- α-cristobalite SiO2(101) slab bearing 4.9 single silanols (≡Si-OH) per square nanometer of surface, band of the O-H stretch of weakly hydrogen-bonded OH bonded to Si (the 3rd highest in wavenumber of 3 such; one mode per cell) at the reacting site after the step Hf-O-H* + TiCl4 → Hf-O-TiCl3* + HCl (earlier: HfCl4 binds at O-H and loses Cl as HCl, then H2O replaces the grafted group's Cl with OH, releasing HCl (three times)), simulation cell of 1.6 nm²: DFT-PBEsol (remark: the product may have lower forms) average length of the bonds undergoing the stretching vibration 0.990 Å